r²SCAN run on InGaZnO4 with an amorphous structure, O atom (bonded to 2 In and 1 Zn; to 3 In and 1 Zn without the defect; 1.89 Å from the defect) at interstitial H (charge +1; as a hydroxyl; nearest metals Zn at 2.5 Å, Zn at 2.5 Å, In at 2.6 Å, In at 2.8 Å and In at 3.1 Å) (remark: not checked against measurements; a learned potential made the glass; includes a lasting rearrangement of the glass; without the cell's charged background, about 0.2 eV higher per unit of positive charge; with the core hole its sign may differ) finished: initial-state O 1s binding-energy shift (relative to its element's mean in the defect-free film) = -0.01 eV, initial-state O 1s binding-energy shift (relative to the same atom without the defect) = 0.20 eV